Computed values

Ir5ZnAl4 (P4/mmm, #123); DFT (PBEsol); C33: 398.0 GPa; C44: 138.9 GPa; ν_H: 0.275; polycrystalline longitudinal sound velocity: 5.446 km s⁻¹; transverse elastic wave velocity in the polycrystal: 3.036 km s⁻¹; Debye temperature from elastic constants: 424.4 K
SnTi2CGe2 (I-4m2, #119); DFT (PBEsol); C33: 97.52 GPa; C44: 19.07 GPa; ν_H: 0.426; polycrystalline longitudinal sound velocity: 4.600 km s⁻¹; transverse elastic wave velocity in the polycrystal: 1.655 km s⁻¹; Debye temperature from elastic constants: 204.9 K
SrMgZnGa2 (I-4m2, #119); optB88-vdW; C33: 85.98 GPa; C44: 38.31 GPa; ν_H: 0.226; polycrystalline longitudinal sound velocity: 4.425 km s⁻¹; transverse elastic wave velocity in the polycrystal: 2.631 km s⁻¹; Debye temperature from elastic constants: 308.9 K
LaSc2Ga2 (I4/mmm, #139); DFT (PBEsol); C33: 127.2 GPa; C44: 44.80 GPa; intraband plasma frequency ω_p (isotropic average): 2.956 eV; Drude ħω_p (ab-plane component): 2.628 eV; intraband plasma energy for polarisation parallel to the c axis: 3.522 eV; ρ × λ (directional average): 20.39 10⁻¹⁶ Ω m²
Y2MoO2 (I4/mmm, #139); HSE06 hybrid DFT (remark: not the ground state); C33: 102.0 GPa; C44: 30.97 GPa; maximum site-projected spin moment: 3.564 Bohr magnetons; ν_H: 0.279; polycrystalline longitudinal sound velocity: 5.026 km s⁻¹; transverse elastic wave velocity in the polycrystal: 2.782 km s⁻¹
Hf2SSeTe2 (P3m1, #156); optB88-vdW; C33: 36.09 GPa; C44: 9.65 GPa; ν_H: 0.242
Ba2Zn2SiGe (P-6m2, #187); HSE06 hybrid DFT; C33: 70.66 GPa; C44: 31.40 GPa; ν_H: 0.199; polycrystalline longitudinal sound velocity: 4.211 km s⁻¹; transverse elastic wave velocity in the polycrystal: 2.583 km s⁻¹; Debye temperature from elastic constants: 281.0 K
Ti2NbTa3N6 (R3, #146); DFT (PBEsol); C33: 763.7 GPa; C44: 248.5 GPa; ν_H: 0.212; polycrystalline longitudinal sound velocity: 7.592 km s⁻¹; transverse elastic wave velocity in the polycrystal: 4.591 km s⁻¹; Debye temperature from elastic constants: 694.5 K
MoGeP (P4/nmm, #129); HISS; C33: 339.3 GPa; C44: 55.28 GPa; ν_H: 0.368
Mg2LaAs2 (P-3m1, #164); DFT (PBEsol); C33: 104.8 GPa; C44: 51.06 GPa; intraband plasma frequency ω_p (isotropic average): 3.397 eV; Drude ħω_p (ab-plane component): 4.099 eV; intraband plasma energy for polarisation parallel to the c axis: 1.004 eV; ρ × λ (directional average): 23.16 10⁻¹⁶ Ω m²
NaSc2BiO6 (R3, #146); optPBE-vdW; C33: 173.1 GPa; C44: 53.38 GPa; ν_H: 0.292; polycrystalline longitudinal sound velocity: 5.985 km s⁻¹; transverse elastic wave velocity in the polycrystal: 3.241 km s⁻¹; Debye temperature from elastic constants: 455.7 K
RbBiSe2 (R-3m, #166); DFT (PBEsol); C33: 57.93 GPa; C44: 23.32 GPa; ν_H: 0.264; polycrystalline longitudinal sound velocity: 3.211 km s⁻¹; transverse elastic wave velocity in the polycrystal: 1.820 km s⁻¹; Debye temperature from elastic constants: 191.0 K
Rb2SrO2 (P-3m1, #164); DFT (PBEsol); C33: 4.31 GPa; C44: 0.40 GPa; ν_H: 0.253
ZrCu2Sn2 (I4/mmm, #139); HSE06 hybrid DFT; C33: 134.3 GPa; C44: 12.44 GPa; ν_H: 0.447
HfV3Al2C2 (P3m1, #156); DFT (PBEsol); C33: 304.8 GPa; C44: 138.6 GPa; ν_H: 0.200; polycrystalline longitudinal sound velocity: 7.128 km s⁻¹; transverse elastic wave velocity in the polycrystal: 4.365 km s⁻¹; Debye temperature from elastic constants: 613.5 K
IrNiCuAl3 (P4mm, #99); DFT (PBEsol); C33: 246.8 GPa; C44: 122.7 GPa; intraband plasma frequency ω_p (isotropic average): 4.487 eV; Drude ħω_p (ab-plane component): 5.033 eV; intraband plasma energy for polarisation parallel to the c axis: 3.119 eV; ρ × λ (directional average): 17.89 10⁻¹⁶ Ω m²
Hf2ZrAl6 (P6/mmm); DFT (PBEsol); C33: 199.6 GPa; C44: 87.10 GPa; ν_H: 0.240; polycrystalline longitudinal sound velocity: 5.727 km s⁻¹; transverse elastic wave velocity in the polycrystal: 3.348 km s⁻¹; Debye temperature from elastic constants: 426.5 K
TaMo3Se7Te (P3m1, #156); HSE06+D3(BJ); C33: 91.89 GPa; C44: 29.17 GPa; ν_H: 0.204
MgAl2HfO6 (R3, #146); r2SCAN meta-GGA; C33: 291.2 GPa; C44: 105.1 GPa; ν_H: 0.264; polycrystalline longitudinal sound velocity: 7.524 km s⁻¹; transverse elastic wave velocity in the polycrystal: 4.264 km s⁻¹; Debye temperature from elastic constants: 661.8 K
YZnP (P-6m2, #187); HSE06 hybrid DFT; C33: 128.8 GPa; C44: 73.87 GPa; ν_H: 0.252; polycrystalline longitudinal sound velocity: 5.436 km s⁻¹; transverse elastic wave velocity in the polycrystal: 3.128 km s⁻¹; Debye temperature from elastic constants: 391.5 K
TaNiCo (P63/mmc, #194); DFT (PBEsol); C33: 444.0 GPa; C44: 33.87 GPa; ν_H: 0.403; polycrystalline longitudinal sound velocity: 4.885 km s⁻¹; transverse elastic wave velocity in the polycrystal: 1.969 km s⁻¹; Debye temperature from elastic constants: 285.5 K
HfRuTiSi2 (I-4m2, #119); r2SCAN meta-GGA; C33: 312.1 GPa; C44: 69.23 GPa; ν_H: 0.349; polycrystalline longitudinal sound velocity: 5.651 km s⁻¹; transverse elastic wave velocity in the polycrystal: 2.719 km s⁻¹; Debye temperature from elastic constants: 363.1 K
Hf3C2N (P-3m1, #164); DFT (PBEsol); C33: 503.9 GPa; C44: 208.9 GPa; ν_H: 0.192; polycrystalline longitudinal sound velocity: 6.305 km s⁻¹; transverse elastic wave velocity in the polycrystal: 3.895 km s⁻¹; Debye temperature from elastic constants: 558.8 K
SrCuAg (P-6m2, #187); DFT (PBEsol); C33: 49.97 GPa; C44: 24.52 GPa; intraband plasma frequency ω_p (isotropic average): 5.188 eV; Drude ħω_p (ab-plane component): 5.607 eV; intraband plasma energy for polarisation parallel to the c axis: 4.226 eV; ρ × λ (directional average): 15.28 10⁻¹⁶ Ω m²
Li2TeBr6 (P-31m); optB88-vdW; C33: 26.99 GPa; C44: 6.08 GPa; highest Γ-point phonon frequency of the simulation cell: 274.6 1/cm; ν_H: 0.266
NbPdAl (P63/mmc, #194); HSE06 hybrid DFT; C33: 233.0 GPa; C44: 29.96 GPa; ν_H: 0.366; polycrystalline longitudinal sound velocity: 5.476 km s⁻¹; transverse elastic wave velocity in the polycrystal: 2.515 km s⁻¹; Debye temperature from elastic constants: 337.3 K
Ba2AgAuAs2 (P-6m2, #187); DFT (PBEsol); C33: 71.60 GPa; C44: 29.57 GPa; ν_H: 0.252; polycrystalline longitudinal sound velocity: 3.646 km s⁻¹; transverse elastic wave velocity in the polycrystal: 2.100 km s⁻¹; Debye temperature from elastic constants: 232.6 K
K2AgNbO4 (I-4, #82); DFT (PBEsol); C33: 41.06 GPa; C44: 14.15 GPa; ν_H: 0.405; polycrystalline longitudinal sound velocity: 3.829 km s⁻¹; transverse elastic wave velocity in the polycrystal: 1.530 km s⁻¹; Debye temperature from elastic constants: 193.8 K
Ti2W2N3 (I4/mmm, #139); DFT (PBEsol); C33: 772.6 GPa; C44: 138.6 GPa; ν_H: 0.254; polycrystalline longitudinal sound velocity: 7.187 km s⁻¹; transverse elastic wave velocity in the polycrystal: 4.126 km s⁻¹; Debye temperature from elastic constants: 623.1 K
AgCuAl2Te4 (I-42m, #121); GAM; C33: 52.12 GPa; C44: 23.12 GPa; ν_H: 0.286; polycrystalline longitudinal sound velocity: 3.548 km s⁻¹; transverse elastic wave velocity in the polycrystal: 1.942 km s⁻¹; Debye temperature from elastic constants: 204.4 K
ZrTaSi (I4/mmm); SG4; C33: 347.1 GPa; C44: 88.66 GPa; ν_H: 0.322
Sc6RhP2 (P-62m, #189); DFT (PBEsol); C33: 131.2 GPa; C44: 65.47 GPa; ν_H: 0.302; polycrystalline longitudinal sound velocity: 5.988 km s⁻¹; transverse elastic wave velocity in the polycrystal: 3.188 km s⁻¹; Debye temperature from elastic constants: 400.4 K